Calculated properties

[r2SCAN+rVV10] TaNi6Cd (P4/mmm): DOS near E_F (about ±0.2 eV) = 0.824 states/eV per atom
[rSCAN] Ba3InO (Pm-3m), +3% biaxial strain parallel to (001): DOS near E_F (about ±0.2 eV) = 0.883 states/eV per atom
[r²SCAN] ordered Mo0.25W0.75 (Immm), -1% biaxial strain parallel to (010): DOS near E_F (about ±0.2 eV) = 0.441 states/eV per atom, average electron speed at the Fermi level = 7.687 10⁵ m/s, energy relative to the unstrained structure = 5.758 meV/atom, average in-plane normal stress (+ tensile, − compressive) = -5.845 GPa
[optB88-vdW+SOC] Cr2FeAl (Pmmm) (remark: doubtful: the run may have ended in a false, metastable or unconverged electronic or spin state): DOS near E_F (about ±0.2 eV) = 1.075 states/eV per atom, highest spin magnetic moment among all atomic sites = 0.001 Bohr magnetons
[GGA-PBEsol] Mg2Pt4Ag2B (I4/mmm): DOS near E_F (about ±0.2 eV) = 0.244 states/eV per atom, shear modulus (VRH average) = 48.30 GPa, Young's modulus (Voigt–Reuss–Hill average) = 132.1 GPa, second-order elastic constant C11 = 307.6 GPa, second-order elastic constant C12 = 98.75 GPa, second-order elastic constant C13 = 115.5 GPa
[r²SCAN] Ru5Ni (P4/mmm): DOS near E_F (about ±0.2 eV) = 1.211 states/eV per atom
[r²SCAN] LuZrPSe (R3m), cell parameters taken from ScZrPSe: DOS near E_F (about ±0.2 eV) = 0.269 states/eV per atom, average electron speed at the Fermi level = 3.568 10⁵ m/s, isotropically averaged Drude plasma energy = 2.344 eV, basal-plane Drude plasma energy ħω_p = 2.639 eV, c-axis unscreened plasma energy = 1.597 eV, direction-averaged ρλ = 41.64 10⁻¹⁶ Ω m²
[HSE] In4N3As (Pmm2): DOS near E_F (about ±0.2 eV) = 0.071 states/eV per atom
[SCAN] HfTaAl4 (F-43m), cell parameters taken from HfZrAl4: DOS near E_F (about ±0.2 eV) = 0.471 states/eV per atom
[r²SCAN] CoPtSi4 (P4/mmm), pressure: 12 GPa: DOS near E_F (about ±0.2 eV) = 0.208 states/eV per atom, isotropically averaged Drude plasma energy = 5.365 eV, basal-plane Drude plasma energy ħω_p = 5.472 eV, c-axis unscreened plasma energy = 5.144 eV, direction-averaged ρλ = 15.11 10⁻¹⁶ Ω m², product of resistivity and electron mean free path in the ab plane = 15.03 10⁻¹⁶ Ω m²
[LDA] RuPt (P4/mmm), +1.8% shear strain between [100] and [001]: DOS near E_F (about ±0.2 eV) = 1.297 states/eV per atom, average electron speed at the Fermi level = 4.977 10⁵ m/s, energy relative to the unstrained structure = 3.389 meV/atom, shear stress τ = 4.250 GPa
[HSE] WMoIrRu (Pmmm): DOS near E_F (about ±0.2 eV) = 0.585 states/eV per atom, average electron speed at the Fermi level = 7.430 10⁵ m/s
[HSEsol] LiZrSe2 (P-3m1): DOS near E_F (about ±0.2 eV) = 0.342 states/eV per atom, average electron speed at the Fermi level = 6.104 10⁵ m/s
[rSCAN] ordered GeS0.5Se0.5Te (Pm): DOS near E_F (about ±0.2 eV) = 0.055 states/eV per atom
[GGA-PBEsol] Ta2Co (I4/mcm), -1% biaxial strain parallel to (110) (remark: doubtful: the average over energy may be far from the value at the Fermi level itself, and can even change the other way): DOS near E_F (about ±0.2 eV) = 0.820 states/eV per atom
[r²SCAN] V6CuNi (Pm-3): DOS near E_F (about ±0.2 eV) = 1.470 states/eV per atom